Simulation summary

| Crystal | Case | Theory | Remark | Infrared intensity (per cell, field normal to the surface) [km/mol] |
|---|---|---|---|---|
| amorphous SiO2 with 4.1 OH per nm² | band of the Si-O stretch of OH bonded to Si (mixed with the motion of the slab's own bonds; one mode per cell) at the reacting site after the step O-H* + SiPh(OMe)3 → O-SiPh(OMe)2* + MeOH, 1.5 nm² cell | r²SCAN+rVV10 | not checked against measurements; one small patch, and a learned potential made the glass; the product may have lower forms | 42 |
| Si(001)-(2×1) surface terminated with hydrogen except at the reaction site | band of the twist of SiH2 bonded to Cl and Ge (one mode per cell) at the reacting site after the step SiH2Cl2(g) → SiH2Cl* + Cl* (at neighbouring atoms of two dimers in one row (bare Ge and bare Ge)), 2.4 nm² cell | GGA-PBEsol | not checked against measurements; the product may have lower forms | 2.5 |
| β-Si₃N₄(0001) covered with NH₂ (6.0 nm⁻²) and NH (6.0 nm⁻²) | band of the umbrella of CH3 bonded to Si (2 modes per cell) at the reacting site after the step N-H* + SiMe3(NMe2) → N-SiMe2(NMe2)* + CH4, 1.5 nm² cell | r²SCAN+rVV10 | not checked against measurements; the product may have lower forms | 46 |